Computed values

[the mean of r2SCAN and BEEF-vdW] oxygen adsorbed on Co(0001) strained by -4.5%: adsorption energy ΔE_O at θ = 1/4 ML = -2.33 eV, adsorption energy of oxygen on increasing the coverage from 1/4 to 1/2 ML = -1.28 eV, E_ads(O) from 1/2 to 1 ML = -0.17 eV, work function change at 1/4 ML = 0.90 eV, ν(O–surface) at 1/4 ML coverage = 537 cm⁻¹, energy change ΔE for reversing the order of the top two layers beneath an oxygen adlayer = 0.00 eV atom⁻¹
[r2SCAN (VASP, four layers)] oxygen adsorbed on Pd(111) strained by -2%: adsorption energy ΔE_O at θ = 1/4 ML = -1.42 eV, work function change at 1/4 ML = 0.49 eV